Simulation summary

diamond cubic Si (Fd-3m), Ag on Si's site, charge 0, spin 1/2, about Cs symmetry, nucleus: Si with 4 Si at 2.35 to 2.36 Å, 6.71 Å from the atom with the most spin, mean of 2 alike by r2SCAN on HSE06 geometries (remark: not the lowest state that a search found; not HSE06's ground state; may be spin-contaminated; sensitive to the k-mesh) => net spin on the atom (in its Voronoi cell) 0.031 electrons
monoclinic hafnium oxide (P2_1/c), Co in an interstitial position (Co(i)), charge +2, spin 1/2, about Ci symmetry, nucleus: Hf with 7 O at 2.02 to 2.27 Å, 4.69 Å from the atom with the most spin, mean of 2 alike by r2SCAN on HSE06 geometries => net spin on the atom (in its Voronoi cell) 0.003 electrons